(2×1) phase of H-covered Si(001), band of the bend of H bonded to two Si (mixed with the bend of SiH bonded to two Si; the higher in wavenumber of 2 such; one mode per cell) at the reacting site after the step H* + H* → H2(g) (with both atoms from the first of two neighbouring top atoms that aren't dimerised (SiH-H and SiH-H); each site atom also has an outer H), supercell cross-section 2.4 nm² by r2SCAN+rVV10 (remark: the product may have lower forms) → harmonic wavenumber 812 cm-1, harmonic wavenumber with D in place of H 599 cm-1
gas-phase reaction MoOCl4 + SiF(OH)(OSiH3)2 → MoO(OSiF(OSiH3)2)Cl3 + HCl, second reactant: a molecular model of a silanol beside a fluoride; surface modeled: silica by PW6B95-D3(BJ)//ωB97X-D3(BJ) (remark: not checked against measurements) → reaction enthalpy at 298 K -23.9 kJ/mol
slab model of the orthorhombic Pca21 HfO2 (001) surface (free-standing, 6 cation layers), polar direction c, strained -3% along both in-plane directions, no surface passivation, sides designated by the polarization of the bulk-truncated slab by LDA on r2SCAN+rVV10 geometries (remark: not checked against measurements) → energy of the equally strained crystal that it was cut from relative to the bulk monoclinic (P21/c) phase without strain 100.3 meV per cation
bilayer of a-HfO2 on top of a-InGaZnO4, O atom (bonded to 1 H at 0.97 Å, 1 Zn at 2.03 Å and 2 In at 2.12 to 2.33 Å; bonded to the added H; 5.4 Å into the amorphous InGaZnO4 from the interface) at Al on Ga's site with added H (charge +1; 6.1 Å into the amorphous InGaZnO4 from the interface) in a stack by PBEsol ΔSCF on HSE06 geometries (remark: atoms' shifts narrowly missed their lab check; one small model of the interface) → core-level O 1s binding-energy shift (relative to the mean line inside the amorphous InGaZnO4 without the defect) 1.85 eV, initial-state part of the O 1s shift (relative to the mean line inside the amorphous InGaZnO4 without the defect) 1.19 eV, final-state (screening) part of the O 1s shift (relative to the mean line inside the amorphous InGaZnO4 without the defect) 0.66 eV
ZrO2 [Pca21], Pd on Zr's site, with the pure elements as reservoirs by r2SCAN with HSE06 band edges (remark: not checked against measurements) → formation energy with Fermi level in mid gap 10.34 eV, most stable charge with Fermi level in mid gap -1 e
InGaZnO4 (space group R3m) doped with 1.4×10²¹ cm⁻³ Si on 11.1% of the Ga sites, crystalline, Ga and Zn in distinct layers, ordered neutral dopants, lattice constants fixed at pristine r2SCAN values, SOC neglected by LAK on r2SCAN geometries (remark: not checked against measurements) → Fermi level above the conduction band edge (undoped host with as many electrons in rigid bands) 1.309 eV, density of states at the Fermi level (undoped host with as many electrons in rigid bands) 2.1e+21 per eV per cm³
bare tungsten(110), reaction OctSH → C8H17S* + H* (by C-H scission; OctSH = 1-octanethiol), simulation cell cross-section 1.48 nm² by RPBE//r2SCAN+rVV10 (remark: r2SCAN+rVV10 missed its lab check on barriers; crowded by its periodic images) → activation barrier (from the adsorbed state) 1.11 eV, transition-state energy (relative to the separated reactants) 0.80 eV
one Mo interstitial in carbon-doped oxide (SiCOH) with one in four bridges being CH2, Fermi energy at midgap by DD-PBE0 on r2SCAN geometries (remark: not checked against measurements; the glass is a bond-switching model; no lower charge was tried) → most stable charge state 1 e
cubic boron monoarsenide [F-43m], fluorine-on-arsenic substitution (F_{As}), q = -1, spin 1/2, with off-center relaxation of F, defects at 1×10²⁶ m⁻³, phonon-electron scattering omitted by r2SCAN + T-matrix and Boltzmann transport (remark: this method missed its lab check on dopants that give free carriers; leaves out scattering by the defect's spin or reorientation) → lattice thermal conductivity at 200 K 143 W/(m K), lattice thermal conductivity at 400 K 87.8 W/(m K), lattice thermal conductivity at 600 K 70.2 W/(m K)
aqueous oxidation of the Ge-Ge bond of Ge(SiH3)2(OH)-GeH3 (a cluster model of SiGe) by HO2⁻, single-step oxidation in 1 M etchant, 3 extra water molecules treated explicitly by LC-ωPBE-D3(BJ)/SMD//B3LYP-D4 (remark: this method missed its lab check; the change with temperature is unreliable; ωB97M-V's barriers for Ge and SiGe are far above those from measured etch rates) → log10 of the Eyring rate per bond in s⁻¹ (80 °C, 1 mol/L of etchant) -4.2
Al(CH3)3 adsorbed on Al-terminated θ-CuAl2(001) precovered with 6.8 CH3 per nm², 1.46 nm² cell by rev-vdW-DF2 (remark: the surface itself rearranges) → longest Al-C bond length within the adsorbate 1.99 Å
(NH2 + H)/AlN(10-10) at full coverage (one NH2 atop each surface Al, one H atop each surface N), band of the N-H stretch of weakly hydrogen-bonded NH bonded to three Al (6 modes per cell), supercell cross-section 0.9 nm² by r2SCAN+rVV10 → harmonic wavenumber of the band's lowest mode 3291 cm-1, harmonic wavenumber of the band's highest mode 3297 cm-1
melt-quenched amorphous InGaZnO4 (quench rate 270 K/ps), O atom (bonded to 2 In and 1 Ga; 3.08 Å from the defect) at an O vacancy (charge 0; the missing O was bonded to 2 In, 1 Ga and 1 Zn; nearest metals Ga at 1.6 Å, In at 1.9 Å, Zn at 2.0 Å, In at 2.3 Å and In at 3.6 Å) by r2SCAN (remark: not checked against measurements; a learned potential made the glass; with the core hole its sign may differ) → initial-state O 1s binding-energy shift (relative to its element's mean in the defect-free film) -0.14 eV, initial-state O 1s binding-energy shift (relative to the same atom without the defect) 0.13 eV
wurtzite-structure Al0.75Sc0.25N with 8.33% of its cation sites occupied by Ga, (0001) thin film under -1% biaxial strain, one quasirandom Al32Sc12Ga4N48 supercell by r2SCAN (remark: not checked against measurements) → static permittivity perpendicular to c (at fixed strain) 9.10, static permittivity along c (at fixed strain) 11.47
the gas-phase reaction Ba(Me-amd)2 + H2O → Ba(OH)(Me-amd) + HMe-amd, Me-amd: N,N'-dimethylacetamidinato by transition-state theory on PBE0-D3(BJ) (remark: not checked against measurements; the saddle lies below the separated products; the reactants first form a complex; the barrier from the reactants' complex may be much higher; at the collision or kT/h limit) → log10 of the rate per molecule in s⁻¹ under 100 Pa of the co-reactant (200 °C) 7.0
amorphous SiOCN with 11% H (modelled as Si40O40N18C10H14), reaction Si-O + HF → Si-F + H-O of one molecule with one Si-O bond, at the bond with the lowest transition state found by r2SCAN+rVV10 (remark: barely checked against measurements; the glass is a bond-switching model; probably about 0.2 eV too low, to judge by coupled cluster on molecules) → activation barrier (from the molecule's lowest state beside the bond) 0.71 eV
Ta((CH3)3CN)(NH)* dissociation to Ta(NH)* + (CH3)3CN* on ε-TaN(10-11) (N-terminated) by harmonic transition-state theory on rev-vdW-DF2 (remark: this method missed its lab check on barriers; the saddle has no imaginary mode on a rigid slab) → log10 of the forward rate constant in s⁻¹ (200 °C) -1.4, log10 of the forward rate constant in s⁻¹ (300 °C) 1.0, log10 of the forward rate constant in s⁻¹ (400 °C) 2.7, log10 of the backward rate constant in s⁻¹ (300 °C, per site at unit coverages) 0.3
O atom transfer from adsorbed HCHO to the Si-terminated NbSi2(10-12) surface, leaving CH2* by harmonic transition-state theory on RPBE//rev-vdW-DF2 (remark: the surface itself rearranges) → log10 of the forward rate constant in s⁻¹ (200 °C) 4.4, log10 of the forward rate constant in s⁻¹ (300 °C) 6.0, log10 of the forward rate constant in s⁻¹ (400 °C) 7.1, log10 of the backward rate constant in s⁻¹ (300 °C, per site at unit coverages) -6.5, log10 of the reaction probability per collision from the gas (300 °C) -2.7
clean (111) surface of iridium, Cl atom (in BCl2; bonded to B, and to Ir of the surface) of the adsorbed product of the step BCl3 → BCl2* + Cl*, coverage 0.98 × 10¹⁴ cm⁻² by r2SCAN on r2SCAN+rVV10 geometries (remark: the product may have lower forms) → Bader charge of Cl (ground state) -0.54 e, Bader charge of Cl (with the core hole, counting its charge) -0.03 e, adsorbate's gain of Bader electrons with the core hole (which overstates the charge transfer) 0.70
reaction MoH2(Cp)* → MoH2* + (Cp)* on Mo/N-terminated β-Mo2N(001) by rev-vdW-DF2 (remark: this method puts whole depositions too far uphill) → reaction energy (each species adsorbed separately) 0.61 eV
gas-phase dissociation AlMe2Et → AlMeEt + CH3 by B2GP-PLYP-D3(BJ)//ωB97X-D3(BJ) (remark: not checked against measurements) → bond dissociation energy at 0 K 3.43 eV
w-Al0.75Sc0.25N with 6.25% O on the anion sublattice and 2.08% compensating vacancies on the cation sublattice, (0001) thin film under +2% biaxial strain, one quasirandom Al35Sc12N45O3 supercell by LDA (remark: not checked against measurements) → longitudinal sound speed along c at open circuit 8.66 km/s
F⁻-induced Si–O bond scission in Si(OSiH3)2(CH3)–OSiH3 (low-k SiCOH cluster model) in aqueous solution, 3 additional explicit water molecules, 1 M etchant, associative mechanism by PBE0-D3(BJ)/SMD//B3LYP-D4 (remark: this method missed its lab check; the change with temperature is unreliable) → log10 of the Eyring rate per bond in s⁻¹ (80 °C, 1 mol/L of etchant) -1.7
gas-phase ligand exchange Cu(dmap)2 + Si2H6 → CuH(dmap) + CH3N(CH3)CH2CH(CH3)OSiH2SiH3, dmap: 1-dimethylamino-2-propoxide by PBE0-D3(BJ)//ωB97X-D3(BJ) (remark: not checked against measurements; the saddle lies below the separated products) → activation enthalpy at 298 K (from separated reactants, doublet path) 9.0 kJ/mol
the Σ9 (114)[1-10] symmetric tilt grain boundary in bcc Nb by LAK + Landauer transport (remark: the same calculation in r2SCAN missed its lab check; a lower structure may exist) → specific resistance 0.707 fΩ m², mean electron reflection probability 57.2 %, Landauer conductance per area 0.8088 ×10¹⁵ S/m²
CHCNH2(a) → CCNH2(a) + H(a) on the Co(0001) facet by r2SCAN+rVV10//rev-vdW-DF2 (remark: the same calculation in rev-vdW-DF2 missed its lab check) → activation barrier from the adsorbed reactant 1.16 eV, energy of the transition state relative to the gas-phase reactant -2.13 eV
wurtzite Al0.75Sc0.25N with Ga on 33.3% of the cation sites, stress-free, one quasi-random Al20Ga16Sc12N48 cell, single domain by HSE06 (remark: the same calculation in r2SCAN+rVV10 missed its lab check) → piezoelectric constant d33 10.7 pm/V, piezoelectric constant d31 -4.2 pm/V, piezoelectric constant d15 -2.8 pm/V, piezoelectric constant d33,f of a clamped film (along c) 6.84 pm/V
gaseous SiClBr2I⁺, doublet, cation of: dibromochloroiodosilane by ωB97X-D3(BJ) → Hirshfeld spin population on the Cl atom 0.00, lowest Hirshfeld spin population on one Br atom 0.00, highest Hirshfeld spin population on one Br atom 0.29, Hirshfeld spin population on the I atom 0.70
amorphous SiO2 with 4.1 OH per nm², reaction O-H* + MoCl5 → O-MoCl4* + HCl at a full inhibitor layer of tris(dimethylamino)(methyl)silane (bound by SiMe(NMe2)3 + H* → SiC5H15N2* + C2H7N; 1.4 per nm²), 1.45 nm² cell by optB88-vdW//r2SCAN+rVV10 (remark: not checked against measurements; from a constrained structure, not a true saddle; one patch of a glass that a learned potential made; the adsorbed precursor is ionized, so this holds only at about one per cell; the slab has a lower form) → activation barrier (from the adsorbed state) 0.67 eV
Rh(acac)(cod) adsorbed on Rh(111) precovered with 10.2 Si per nm², 1.57 nm² cell, acac: acetylacetonate, cod: 1,5-cyclooctadiene by rev-vdW-DF2 (remark: a bond is so stretched that an adsorbate may be little more than its pieces; an adsorbed state may be short-lived) → shortest bond from adsorbate Rh to surface Si 2.30 Å, shortest bond from adsorbate O to surface Si 1.72 Å, shortest bond from adsorbate C to surface Si 2.00 Å, longest C-C bond length within the adsorbate 1.55 Å, longest C-O bond length within the adsorbate 1.46 Å, longest Rh-C bond length within the adsorbate 2.31 Å
a-InGaZnO (In:Ga:Zn = 2:3:1), In atom (neighbours O at 2.06, 2.09, 2.17, 2.21, 2.22 and 2.31 Å; nearest metal Ga at 3.26 Å), non-defective cell, melt-quench realization 2 by r2SCAN ΔSCF (remark: not checked against measurements; a learned potential made the glass) → core-level In 3d binding-energy shift (relative to its element's mean in the defect-free film) -0.64 eV
diamond-cubic germanium, substitutional hydrogen (H_{Ge}) by r2SCAN with HSE06 band edges (remark: an unsure finite-size correction; a less sure level; a charge may not be stable; such peaks were too low in GaN; this method missed its lab check on levels) → emission peak if radiative (hole capture at charge -2) 0.36 eV